Simulation summary

Calculations on Ba4Zr2SnPbO12 (space group I4/mmm) with vdW-DF-C09 (remark: doubtful: it includes the strain energy of another functional's geometry) yield an E$_{form}$ of -3.0 eV/atom.

With PET-OMAD-S+D3(BJ) (machine-learned potential), we obtain for a (100)-oriented surface of scandium gallium nitride (ScGaN$_{2}$) (space group No. 31) (10.0 Å thick film) an E$_{surf}$ of 1.9 J/m^2.